First-principles data

Q: What does r²SCAN give for orthorhombic Na1 P2 S6 Sc1 (space group #43)?
A: The shortest P–S bond length is 2.02 Å, the shortest Sc–S bond length is 2.59 Å and the shortest Na–S bond length is 2.92 Å.

Task: estimate the r²SCAN result for cubic Bi1 Pt1 Se1 (space group #198).
Answer: shortest Pt–Se bond length 2.65 Å and shortest Bi–Pt bond length 2.75 Å